Simulation summary

Crystal & Symmetry & System & Method & Remark & Result \\
\hline
non-crystalline In-Ga oxide of metal composition In:Ga = 2:1 & - & Ga atom (bonded to 5 O; 3.88 Å from the defect) at an O vacancy holding two H (charge 0; as two H on metals; the missing O was bonded to 4 In; nearest metals In at 2.1 Å, In at 2.2 Å, In at 2.6 Å, In at 2.6 Å and In at 3.5 Å) & DFT-r2SCAN & such values missed their lab check; a learned potential made the glass & quadrupole coupling C_Q of ⁷¹Ga 6.4 MHz; field-gradient asymmetry η 0.22 \\
LaF$_{3}$(0001) surface & - & reaction La* + 3 F* + H2(g) → La vacancy + LaHF2(g) + HF(g) at a top La atom (originally bonded to 9 F), 1.33 nm² supercell & ωB97M-V//r2SCAN+rVV10 & r2SCAN+rVV10 missed its lab check on which materials etch & overall reaction energy per atom removed 8.90 eV \\
non-crystalline Ga-Zn oxide of metal composition Ga:Zn = 2:1 & - & Zn atom (bonded to 4 O; 3.70 Å from the defect) at interstitial H (charge -1; as H on metal; nearest metals Ga at 1.6 Å, Ga at 2.1 Å, Ga at 2.9 Å, Zn at 3.1 Å and Zn at 3.2 Å) & HSE06 on r2SCAN geometries & such values missed their lab check; a learned potential made the glass; usually not the lowest form at this charge; includes a lasting rearrangement of the glass & quadrupole coupling C_Q of ⁶⁷Zn -25.0 MHz \\
amorphous HfO$_{2}$ with 6.7 OH per 100 Å² of surface & - & reaction iPrOH → OiPr* + H* (by O-H scission; iPrOH = isopropanol), surface cell area 1.19 nm² & r2SCAN+rVV10 & one patch of a glass that a learned potential made & H-O distance at the transition state (a bond that the reaction forms) 1.24 Å; O-Hf distance at the transition state (a bond that the reaction forms) 2.21 Å; O-H distance at the transition state (a bond that the reaction breaks) 1.18 Å; lower bound on the transition state's imaginary frequency 590 cm-1 \\
melt-quenched amorphous InGaZnO$_{4}$ (quench rate 3 K/ps) & - & Ga atom (bonded to 5 O; 3.91 Å from the defect) at interstitial H (charge -1; as H on metal; nearest metals Zn at 1.7 Å, Zn at 1.9 Å, In at 2.2 Å, Ga at 2.7 Å and Ga at 3.1 Å) & LAK on r2SCAN geometries & such values missed their lab check; a learned potential made the glass; usually not the lowest form at this charge; includes a lasting rearrangement of the glass & quadrupole coupling C_Q of ⁷¹Ga -16.8 MHz \\
the reaction 19 CoSi2(s) + Co(acac)3(g) → 20 CoSi(s) + 3 SiO2(s) + 15 SiC(s) + 21/2 H2(g) & - & acac: acetylacetonate & rev-vdW-DF2 & this method missed its lab check, putting depositions too far uphill & electronic reaction energy -18.34 eV; reaction free energy with each gas at 1 bar (200 °C) -24.27 eV; reaction free energy with each gas at 1 bar (300 °C) -25.04 eV; reaction free energy with each gas at 1 bar (400 °C) -25.79 eV \\
Pb-doped, O-deficient tetragonal ZrO$_{2}$ (P42/nmc) with Pb on 3.12% of cation sites and compensating vacancies on 1.56% of O sites & - & zero external stress, random alloy modelled by one Zr$_{31}$PbO$_{63}$ SQS & r2SCAN+rVV10 & not checked against measurements & shortest edge of the pseudocubic cell 5.093 Å; middle edge of the pseudocubic cell 5.093 Å; longest edge of the pseudocubic cell 5.213 Å \\
amorphous Si$_{3}$N$_{4}$ film surface with NH$_{2}$ and NH site densities of 4.3 and 4.3 nm⁻², respectively & - & reaction hexyne → C6H10* (in which the surface's Si-N bond parts; hexyne = 3-hexyne), at a gas pressure of 10 Pa, in a 1.16 nm² simulation cell & transition-state theory on optB88-vdW//r2SCAN+rVV10 & r2SCAN+rVV10 missed its lab check on sticking probabilities; its edge-sharing tetrahedra may be unusually reactive; one patch of a glass that a learned potential made; the adsorbed and transition states count from slightly different forms of the surface; the reference surface relaxed to a lower form; the slab has a lower form; the surface rearranged as it relaxed; with estimated vibrations & log10 of the rate constant of the reaction from the adsorbed state in s⁻¹ (250 °C) -6.7 \\
AlH(CH$_{3}$)$_{2}$Cl(ads) → AlH(CH$_{3}$)$_{2}$(ads) + Cl(ads) on Al-terminated γ-TiAl(110) & - & - & optB88-vdW//rev-vdW-DF2 & this method puts whole depositions too far uphill; a bond is so stretched that an adsorbate may be little more than its pieces & reaction energy (each species adsorbed separately) 0.11 eV \\
uncovered (110) face of molybdenum & - & C atom (bonded to 2 H and 2 C; 4.2 Å above the adsorbate-free surface's top heavy atom) of intact adsorbed HexSH, surface coverage 0.89 nm⁻² & r2SCAN ΔSCF on r2SCAN+rVV10 geometries & its lab check passed, but had no case like this; at best metastable, as a reacted form is lower; the hole is probably overscreened in this small cell; a charge-transfer final state, so the main line may lie higher & core-level C 1s binding energy (from the Fermi level, calibrated to one measured line) 285.64 eV \\
gas-phase dissociative electron attachment e⁻ + BH2(OMe) → BH2 + OCH3⁻ & - & - & PBE0-D3(BJ)//ωB97X-D3(BJ) & not checked against measurements & thermochemical threshold energy at 0 K 4.42 eV \\
Ru(0001) surface with a 1/4 ML p(2×2) oxygen adlayer in hcp hollow sites & - & C atom (bonded to O and Ru, and to 3 Ru of the surface; one of 2 alike) of intact adsorbed RuCpEt(CO)2, surface coverage 0.99 nm⁻² & r2SCAN ΔSCF on r2SCAN+rVV10 geometries & not checked against measurements; at best metastable, as a reacted form is lower & core-level C 1s binding-energy shift (relative to C bonded to O and Ru in gaseous RuCpEt(CO)2, after adding the adsorbate-free surface's work function) -2.01 eV; initial-state part of the C 1s shift (relative to C bonded to O and Ru in gaseous RuCpEt(CO)2, after adding the adsorbate-free surface's work function) 1.17 eV; final-state (screening) part of the C 1s shift (relative to C bonded to O and Ru in gaseous RuCpEt(CO)2, after adding the adsorbate-free surface's work function) -3.18 eV \\
CO$_{2}$ adsorbed on NiAl(110) exposing both Al and Ni atoms & - & - & optB88-vdW//rev-vdW-DF2 & the same calculation in rev-vdW-DF2 missed its lab check on binding energies & harmonic free energy of adsorption at 10 Pa (200 °C) 0.43 eV; harmonic free energy of adsorption at 10 Pa (300 °C) 0.67 eV; harmonic free energy of adsorption at 10 Pa (400 °C) 0.92 eV \\
uncovered (111) face of aluminum & - & Mo atom (bonded to 2 O and 2 Cl, and to 2 Al of the surface) of intact adsorbed MoO2Cl2, surface coverage 0.91 nm⁻² & RPBE ΔSCF on r2SCAN+rVV10 geometries & its lab check passed, but had no case like this; partly dissociated, with a bond stretched by over 18%; its calibration, in a metal, may not carry over; at best metastable, as a reacted form is lower; less sure for a transition metal in a compound & core-level Mo 3d5/2 binding energy (from the Fermi level, calibrated to one measured line) 228.50 eV \\
gas-phase reaction MgCp(OMe) → MgCp + OMe & - & - & r2SCAN-D4//PBE0-D3(BJ) & not checked against measurements & bond dissociation enthalpy at 298 K 367.1 kJ/mol \\
a single Rh adatom on Ir(100) & - & - & transition-state theory on r2SCAN+rVV10 & this method missed its lab check on barriers & rate per path of hopping in the easiest direction (25 °C) 3.4e-06 s⁻¹; rate per path of hopping in the easiest direction (100 °C) 0.014 s⁻¹; rate per path of hopping in the easiest direction (250 °C) 170 s⁻¹; rate per path of hopping in the easiest direction (400 °C) 33000 s⁻¹ \\
gaseous Si(CF3)F2 & - & name: difluoro(trifluoromethyl)silicon & PBE0-D3(BJ)//ωB97X-D3(BJ) & not checked against measurements & vertical ionization energy 10.18 eV; adiabatic ionization energy 8.93 eV; vertical electron affinity 1.76 eV; anion vertical detachment energy 3.26 eV \\
cyclohexa-1,3-diene on the Rh(111) surface & - & 1.01 nm² cell, chd: 1,3-cyclohexadiene & RPBE//rev-vdW-DF2 & not checked against measurements; a forced packing, past saturation & mean adsorption energy per adsorbate (negative if bound) (4.0 per nm²) 0.73 eV \\
AlN (10$\bar{1}$0) face with all top aluminum sites singly occupied by NH$_{2}$ and all top nitrogen sites singly occupied by hydrogen & - & Hf atom (in Cl3Hf; bonded to 3 Cl, and to 2 N of the surface) of the adsorbed product of the step N-H* + HfCl4 → N-HfCl3* + HCl, surface coverage 1.08 nm⁻² & HSE06 ΔSCF on r2SCAN+rVV10 geometries & not checked against measurements; the product may have lower forms; less sure for a transition metal in a compound & core-level Hf 4f7/2 binding-energy shift (relative to Hf bonded to 4 Cl in gaseous HfCl4) -3.73 eV \\
gaseous AlOI & - & name: iodooxoaluminium & PBE0-D3(BJ)//ωB97X-D3(BJ) & not checked against measurements & vertical ionization energy 9.65 eV; adiabatic ionization energy 9.41 eV; vertical electron affinity 1.05 eV; adiabatic electron affinity 1.92 eV; anion vertical detachment energy 2.68 eV \\
gas-phase dissociation TeH(SiMe3) → Te(SiMe3) + H & - & - & PBE0-D3(BJ)//ωB97X-D3(BJ) & not checked against measurements & bond dissociation energy at 0 K 2.68 eV \\
gas-phase reaction [VH4]2 → 2 VH4 & - & - & ωB97M(2)//PBE0-D3(BJ) & not checked against measurements; a species has a lower, rearranged form & dissociation enthalpy at 298 K 300.7 kJ/mol \\
H loss from SiH$_{3}$Br* to give SiH$_{2}$Br* and H* on Si-terminated C49-TiSi$_{2}$(021) (a axis shortest, b axis longest) & - & - & harmonic transition-state theory on RPBE//rev-vdW-DF2 & the saddle has no imaginary mode on a rigid slab & log10 of the backward rate constant in s⁻¹ (300 °C, per site at unit coverages) 3.4; log10 of the reaction probability per collision from the gas (300 °C) -7.6 \\
Si(001)-(2×1) with H on the surrounding sites and one subsurface Sb atom right under the reaction site & - & reaction SiH2Cl2(g) → SiH2Cl* + Cl* (dissociative adsorption) at the two atoms of one dimer (bare Si and bare Si), 2.36 nm² supercell & r2SCAN+rVV10 & - & zero-point correction to the activation barrier (from the adsorbed state) -0.01 eV; zero-point correction to the transition-state energy (relative to the separated reactants) 0.01 eV; zero-point correction to the adsorption energy before reaction 0.01 eV; zero-point correction to the reaction energy (from the separated reactants to the product) 0.02 eV \\
second transition state in the aqueous cleavage of the Si-F bond of Si(OH)F2-F by water (helped by HF) & - & 3 further explicit waters, etchant at 1 mol/L, associative path; at this point: H transfer & ωB97M-V/SMD//B3LYP-D4 & - & Si-F Wiberg bond order (bond to the leaving group) 0.52; intrinsic atomic orbital charge on the central Si 2.04 e; intrinsic atomic orbital charge on the leaving F -0.64 e \\
an isolated pair of neutral Ni and Os atoms & - & lowest electronic state found, relative to the separate atoms & scalar-relativistic CCSD(T) & not checked against measurements; lacks spin-orbit coupling, which matters here; less sure, as one determinant describes the pair poorly & interaction energy (1.6 Å apart) 5.557 eV; interaction energy (1.8 Å apart) 0.400 eV; interaction energy (2 Å apart) -1.380 eV \\
gas-phase abstraction Ru(CH2CHCHCH2)(PhEt) + H → Ru(cyclo[C(CHCH3)CHCHCHCHCH])(CH2CHCHCH2) + H2 & - & PhEt: ethylbenzene & r2SCAN-D4//ωB97X-D3(BJ) & the same calculation in ωB97M-V missed its lab check on transition metals' reaction enthalpies & reaction enthalpy at 298 K -79.4 kJ/mol \\
clean (0001)-oriented α-Al$_{2}$O$_{3}$ surface & - & surface Al atom (bonded to 6 O; 0.7 Å below the adsorbate-free surface's top heavy atom) beside the adsorbed product of the step SiMe3Cl → SiMe3* + Cl*, surface coverage 0.73 nm⁻² & HSE06 ΔSCF on r2SCAN+rVV10 geometries & its lab check passed, but had no case like this; its calibration, in a metal, may not carry over; the product may have lower forms & core-level Al 2p3/2 binding energy (from the vacuum level of the adsorbate-free surface, calibrated to one measured line) 78.62 eV \\
4H-silicon carbide & P6$_{3}$mc & N–H complex (N$_{C}$–H$_{i}$), 4H polytype, charge +1, spin 1/2, on the quasi-cubic site of C, about Cs symmetry, nucleus: H with 3 Si at 1.92 to 2.00 Å and 3 C at 2.06 to 2.12 Å, part of the defect and with the most spin & DFT-HSE06 & this charge is never the stable one & isotropic ¹H hyperfine coupling a 1002 MHz; axial ¹H hyperfine coupling b (A∥ = a + 2b) 2.55 MHz; net spin on the atom (in its Voronoi cell) 0.462 electrons; net s spin on the atom (in its PAW sphere) 0.261 electrons; net p spin on the atom (in its PAW sphere) 0.002 electrons \\
Si2ON2 & Cmc21 & interstitial Ru, in the growth that favours it most, with chemical potentials relative to the elements of 0 eV for Ru & r2SCAN with HSE06 band edges & a lower state may be missing; not checked against measurements & formation energy with Fermi level at valence band top (charge +1) 2.12 eV; formation energy with Fermi level at valence band top (charge 0) 5.55 eV; formation energy with Fermi level at valence band top (charge -1) 9.57 eV; formation energy with Fermi level at valence band top (charge -2) 13.85 eV; formation energy with Fermi level in mid gap 5.42 eV \\
ferroelectric orthorhombic zirconia & - & Mo substitutional on Zr & DD-RSH-CAM & the carriers may be the host's own; a charge may not be stable; a further charge may be stable & lowest stable charge -4 e \\
amorphous In-Ga-Zn oxide (In:Ga:Zn = 1:1:2) & - & O atom (of a hydroxyl; neighbours Zn at 1.99 Å (which has 4 O), Zn at 2.19 Å (5 O), In at 2.28 Å (6 O); H at 0.969 Å; 0.97 Å from the defect) at interstitial H (charge -1; as a hydroxyl; nearest metals Zn at 2.4 Å, Zn at 2.5 Å, In at 2.7 Å, Zn at 2.8 Å and Zn at 3.3 Å) & r2SCAN ΔSCF & a learned potential made the glass; metals trap two of the electrons, and in HSE06 such forms are almost never as stable as charge +1; includes a lasting rearrangement of the glass; without the cell's charged background, about 0.2 eV higher per unit of positive charge & core-level O 1s binding-energy shift (relative to its element's mean in the defect-free film) 1.70 eV \\